Simulation summary

## hexagonal gallium mononitride, vacancy on the Ga sublattice adjacent to an In-for-Ga substitution (V_Ga–In_Ga), charge -1, spin 1, about Cs symmetry, nucleus: Ga with 4 N at 1.92 to 1.95 Å, 1.92 Å from the atom with the most spin, mean of 2 alike
PBEsol on HSE06 geometries results
remark: the isotropic part lacks core polarization
isotropic hyperfine parameter a(⁶⁹Ga): -40.9 MHz
⁶⁹Ga anisotropic hyperfine parameter b (A∥ = a + 2b): 0.65 MHz